First-principles data

The (11-21) surface plane of Fe2P-type Pt<sub>2</sub>Ge in P-62m, hexagonal was studied in r2SCAN, where its H adsorption energy (r2SCAN) equals -0.60 eV.
Within r2SCAN, Ba24Bi15PaO64 in R3m is found to have a formation enthalpy of -2.00 eV atom⁻¹.
Within r²SCAN+rVV10, Tl<sub>2</sub>GeO<sub>3</sub> in Cmc2<sub>1</sub>, orthorhombic is found to have a crystallographic density D<sub>x</sub> of 8.24 g/cc, a formation energy with respect to competing phases of 5 meV per atom and a cohesion energy of 4.23 eV atom⁻¹.
Ta<sub>54</sub>F in P4/mmm, tetragonal (non-spin-polarized) was studied in r2SCAN, where its mean atomic volume equals 17.9 Å3/atom.
Within HSE06, Tl2CdGeTe4 in I-42m is found to have a formation enthalpy of -0.34 eV atom⁻¹.
The (010) surface of Ga4SnS7 in Pc was studied in r2SCAN, where its surface energy γ equals 0.30 J/m².
The (0001) surface plane of Ge<sub>5</sub>Te<sub>6</sub> in R-3m, rhombohedral was studied in r²SCAN+rVV10, where its WF equals 4.96 eV.
Within r²SCAN+rVV10, Y2GaTe in P63/mmc is found to have a formation enthalpy of -1.03 eV atom⁻¹.
CsAgTe<sub>3</sub> in C2/c, monoclinic was studied in r2SCAN, where its formation enthalpy equals -0.49 eV atom⁻¹.
A (130) slab of Ni4 Si1 Tb1 in Cmmm, orthorhombic (spin polarization neglected) was studied in r2SCAN, where its surface energy γ equals 2.09 J/m².
Ga<sub>2</sub>Se<sub>5</sub> in C2/m, monoclinic was studied in HSE06+D3, where its theoretical E<sub>g</sub>^dir equals 2.19 eV, its theoretical E<sub>gap</sub> with SO coupling equals 1.75 eV, its crystallographic density D<sub>x</sub> equals 5.44 g/cc and its formation energy with respect to competing phases equals 41 meV per atom.
Within r²SCAN+rVV10, NaAsF<sub>6</sub> in Fm-3m, cubic is found to have a crystallographic density D<sub>x</sub> of 2.81 g/cc, a formation energy with respect to competing phases of 24 meV per atom and a cohesion energy of 3.75 eV atom⁻¹.
Within r2SCAN, cubic SrTiO<sub>3</sub> in Pm-3m, cubic is found to have an elongation of the equilibrium crystal shape of 1, a degree of flatness of the equilibrium particle shape of 1, a Wulff area fraction of the main facet family of 45 %, a weighted surface energy of the Wulff shape of 1.244 J/m², a formation energy at a particle size of 5 nm of -3.340 eV atom⁻¹ and an equilibrium morphology sphericity of 0.98.
ThCr2Si2-type SrCo<sub>2</sub>Si<sub>2</sub> was studied in PBEsol, where its crystallographic density D<sub>x</sub> equals 5.46 g/cc, its formation energy with respect to competing phases equals 18 meV per atom and its DOS(E<sub>F</sub>) equals 0.38 per eV per atom.
Within r2SCAN, Cu<sub>2</sub>MoO<sub>5</sub> in C2/m, monoclinic is found to have a formation enthalpy of -1.40 eV atom⁻¹.
Within QSGW with the vertex, Ti<sub>3</sub>SnO<sub>8</sub> in P2, monoclinic is found to have a quasiparticle band gap from QSGW including vertex corrections of 4.66 eV and a minimum vertical gap E<sub>g</sub>,dir at the vertex-corrected QSGW level of 4.82 eV.
Ga2O3 in Ia-3 was studied in HSE06, where its magnetization M equals 0.00 μB/atom.
Within r2SCAN, the (10-4) surface plane of Ca<sub>6</sub>Zn<sub>2</sub>O in P2<sub>1</sub>/c, monoclinic (remark: on (10−4), with the saddle 0.05 eV below the gas) is found to have an energy barrier for dissociating gaseous NH<sub>3</sub> on the surface (r²SCAN) of 0.00 eV.
MgAgAs-type LuNiSb was studied in r2SCAN (remark: another defect is cheaper), where its lowest antisite pair formation energy equals 6.70 eV.
Tm<sub>2</sub>PdAs in P2<sub>1</sub>/m, monoclinic was studied in r2SCAN, where its bulk modulus B equals 97 GPa.
Within HSEsol, Ag<sub>8</sub>In<sub>8</sub>Te<sub>7</sub>Se<sub>8</sub>I in C2, monoclinic is found to have a formation enthalpy of -0.41 eV atom⁻¹.
HfGeSe3 in Pnma was studied in G₀W₀@r²SCAN (with r²SCAN's spin-orbit coupling added), where its theoretical E<sub>g</sub>,dir − E<sub>g</sub> (G0W0+SOC) equals 0.00 eV.
Within HSE06, Cs<sub>2</sub>Te in Pnma, orthorhombic is found to have a theoretical E<sub>g</sub> of 2.56 eV. As measured, Cs2Te (Pnma) has a band gap of 3.3 eV.
Within HSE06, InAlO<sub>2</sub> in Pbca, orthorhombic is found to have a formation enthalpy of -2.11 eV atom⁻¹.